DFT results

Within HSE06 ΔSCF on r2SCAN geometries, the nitrogen–fluorine complex (N(O)–F(O)) in rutile SnO2 in #136 (charge 0, atom: Sn with 1 N at 2.00 Å, 4 O at 2.03 to 2.08 Å and 1 F at 2.27 Å, 2.0 Å from the defect) (remark: such values missed their lab check, which had only other elements) is found to have a Sn 3d XPS chemical shift relative to the defect-free host of -0.13 eV.